r2SCAN+rVV10 gives the Cs2Ge2S5 (010) surface (C2/c, No. 15) a surface energy of 0.22 J/m2.
r²SCAN predicts that SrHf2N3 (P-3m1, No. 164) has a volume of 13.3 Å³/atom.
r²SCAN predicts that Zr8C5 (R-3m, No. 166) has an elongation of the equilibrium shape of 1, a flatness of the equilibrium shape of 1.097, a mean surface energy of the equilibrium shape of 1.92 J/m² and a formation energy of a 5 nm particle of -0.559 eV per atom.
r²SCAN predicts that LiAg3In (R-3m, No. 166) has a volume of 17.7 Å³/atom.